First-principles data

Zr₃V₅Bi [P6₃/mmc, no. 194] was studied in a learned potential, on a structure that the potential relaxed and DFT didn't, where its volume by a learned potential, on a structure that it relaxed and DFT didn't equals 17.94 Å³ per atom, its formation energy by a learned potential, on a structure that it relaxed and DFT didn't equals -0.076 eV per atom and its energy above rivals by a learned potential, on a structure that it relaxed and DFT didn't equals 75 meV per atom.
Within r2SCAN+rVV10, CuAl2SiTe6 [C2] is found to have an energy of formation of -0.30 eV per atom.
Sc2Te2Se [Pbcn] was studied in r2SCAN+rVV10, where its volume equals 27.5 Å³ per atom.
Within r2SCAN, MgHf [P4/nmm] (no spin) is found to have a density of 7.49 g/cm³, a cohesive energy of 4.04 eV/atom and a states at Fermi level of 0.376 per eV per atom.